Computed values

Compound & System & Method & Remark & A_iso(⁶⁹Ga) [MHz] & Gallium-69 principal hyperfine value of least magnitude [MHz] & Intermediate-magnitude principal value of the ⁶⁹Ga hyperfine tensor [MHz] & Principal ⁶⁹Ga HFCC (largest in magnitude) [MHz] \\
\hline
glassy Ga₂O₃ & Ga atom (neighbours O at 1.78, 1.86, 1.87 and 1.89 Å; nearest metal Ga at 3.14 Å; 6.7 Å from the defect) at an O vacancy holding one H (charge 0; as H on metal; the missing O was bonded to 3 Ga; nearest metals Ga at 1.7 Å, Ga at 1.8 Å, Ga at 2.4 Å, Ga at 3.0 Å and Ga at 3.2 Å) & HSE06 on r²SCAN geometries & not checked against measurements; a learned potential made the glass; this method's Ga and In couplings were 30 to 70% too small in two measured radicals; the isotropic part lacks core polarization; this form is never the stable one in HSE06 & 30.0 & 26.5 & 27.0 & 36.5 \\
amorphous In-Ga-Zn-O (In:Ga:Zn = 1:3:6) & Ga atom (neighbours O at 1.81, 1.81, 1.87 and 1.99 Å; nearest metal Zn at 2.87 Å; 5.68 Å from the defect) at an O vacancy holding one H (charge 0; as H on metal; the missing O was bonded to 1 Ga and 3 Zn; nearest metals Ga at 1.8 Å, Zn at 1.9 Å, Zn at 2.2 Å, Zn at 2.7 Å and Zn at 3.3 Å) & LAK on r²SCAN geometries & not checked against measurements; a learned potential made the glass; the isotropic part lacks core polarization; this form is never the stable one in HSE06 & 54.0 & 28.0 & 33.0 & 99.0 \\
glassy InGaZnO₄ & Ga atom (neighbours O at 1.79, 1.86 and 1.93 Å; H at 1.63 Å; nearest metal Ga at 3.28 Å; 1.63 Å from the defect) at an O vacancy holding one H (charge 0; as H on metal; the missing O was bonded to 2 Ga and 1 Zn; nearest metals Zn at 1.8 Å, Ga at 1.9 Å, Ga at 1.9 Å, Zn at 3.2 Å and In at 3.3 Å) & HSE06 on r²SCAN geometries & not checked against measurements; a learned potential made the glass; it may ionize in a larger cell; this method's Ga and In couplings were 30 to 70% too small in two measured radicals; the isotropic part lacks core polarization; this form is never the stable one in HSE06 & 81.8 & 73.7 & 75.3 & 96.3 \\
amorphous In-Ga-Zn-O (In:Ga:Zn = 1:2:1) & Ga atom (neighbours O at 1.82, 1.89, 1.90 and 1.92 Å; nearest metal Zn at 3.03 Å; 4.65 Å from the defect) at an O vacancy (charge +1; the missing O was bonded to 2 Ga and 1 Zn; nearest metals Ga at 1.6 Å, Zn at 2.6 Å, Ga at 2.7 Å, Ga at 2.9 Å and Ga at 3.1 Å) & HSE06 on r²SCAN geometries & not checked against measurements; a learned potential made the glass; this method's Ga and In couplings were 30 to 70% too small in two measured radicals; the isotropic part lacks core polarization; this form is never the stable one in HSE06 & 91.0 & 87.0 & 88.0 & 98.0 \\